Simulation summary

| compound | symmetry | case | method | remark | result | measured |
|---|---|---|---|---|---|---|
| AlInB2N4 | Pmm2 | - | GW (G₀W₀@r²SCAN) | - | calculated lowest direct bandgap 3.719 eV | - |
| CoAsO4 | C2/m | P = 2 GPa | HSE06+D3(BJ) | - | calculated lowest direct bandgap 4.621 eV | - |
| SnYCsCl6 | P312 | -2.25% biaxial (0001) strain at constant perpendicular cell length | DD-RSH-CAM | - | calculated lowest direct bandgap 6.527 eV | - |
| ZnCdS2 | Pmc21 | - | GW (G₀W₀@r²SCAN) | - | calculated lowest direct bandgap 2.764 eV | - |
| ZrP2O6F2 | P-3m1 | +3% biaxial (0001) strain at constant perpendicular cell length | HSE06+D3(BJ) | - | calculated lowest direct bandgap 5.695 eV; strain energy 16.87 meV per atom; avg. in-plane stress (+ = tension) 6.299 GPa | - |
| AlLiI4 | I-4 | - | HSE06 | - | calculated lowest direct bandgap 4.956 eV; hole effective mass (harmonic mean over directions) 1.451 m0; Hill shear modulus 2.76 GPa; aggregate Young's modulus Y (VRH) 6.81 GPa; elastic modulus C11 6.73 GPa; elastic modulus C12 1.03 GPa | - |
| Cd2SrWO6 | C2/m | - | DD-RSH-CAM+SOC | - | calculated lowest direct bandgap 4.545 eV | - |
| GaRbGeBr6 | P312 | using the RbScGeBr6 cell parameters | HSE06 | - | calculated lowest direct bandgap 3.191 eV | - |
| GaIn4Sb5 | I-4 | - | r²SCAN0 | - | calculated lowest direct bandgap 1.271 eV | Ga0.2In0.8Sb (alloy, F-43m): band gap 0.23 eV (polycrystal, 300 K, electrical and optical) |
| BaPdO3 | P6322 | on the lattice of CaPdO3 | HSE06 | - | calculated lowest direct bandgap 3.619 eV | - |
| RhKS2 | P-3m1 | - | r2SCAN | - | calculated lowest direct bandgap 1.524 eV | - |
| Ag2BaSiSe2Te2 | C2 | - | HSE06 | - | calculated lowest direct bandgap 1.242 eV | - |
| ZrPbO3 | P21/m | P = 8 GPa | HSE06 | - | calculated lowest direct bandgap 4.004 eV | - |
| GaAl3Mg4As4O4 | P1 | - | DD-r²SCANH+SOC | - | calculated lowest direct bandgap 2.611 eV | - |
| BiLuLi2Te4 | P2/m | - | HSE06 | - | calculated lowest direct bandgap 2.041 eV; hole effective mass (harmonic mean over directions) 0.274 m0 | - |
| TlZnCsF4 | I4mm | uniaxial strain ∥ [001]: +3%, transverse dimensions constant | PBEsol | - | calculated lowest direct bandgap 4.361 eV | - |
| Ba2ScO3F | P4/nmm | on the lattice of Ba2YO3F | HSE06 | - | calculated lowest direct bandgap 5.410 eV | - |
| OsRb2O2F4 | C2/m | +2.25% shear deformation between [010] and [100] | HISS | - | calculated lowest direct bandgap 4.196 eV | - |
| Sn2ZrS3Se3 | P3m1 | (0001)-plane biaxial strain: -1% | r²SCAN+D3(BJ) | - | calculated lowest direct bandgap 1.109 eV | - |
| Tl2ZnSe4 | I-4 | using the ZnIn2Se4 cell parameters | r²SCAN+D3(BJ) | - | calculated lowest direct bandgap 0.587 eV | - |
| Zn2OS | I-42d | -3.6% biaxial strain in the (100) plane, other dimensions held | HSE06 | - | calculated lowest direct bandgap 2.815 eV | - |
| Li2TeI6 | R-3 | - | HSE06+D3 | - | calculated lowest direct bandgap 2.729 eV | - |
| Cd2Al2Se5 | P-3m1 | - | rVV10 | doubtful: the gap is so narrow that the bands may be crossed or inverted | calculated lowest direct bandgap 0.095 eV | - |
| SnNaP | P63mc | - | LDA | - | calculated lowest direct bandgap 1.011 eV | - |